Computed values

Compound & Space group & System & Functional & Remark & Result \\
\hline
Br1 N1 Ta1 & - & 2D slab & DFT (PBE) & doubtful & workfunction 4.6 eV \\
Ta1 Ti1 & No. 164 & - & DFT (PBEsol) & - & formation energy 0.2 eV per atom \\
Mo2S3Se & P-3m1 & - & GLLB-SC & - & effective mass of electrons 0.71 m0 \\
GaAl2F9 & P-3m1 & - & DFT (PBE) & - & effective mass of electrons 0.57 m0 \\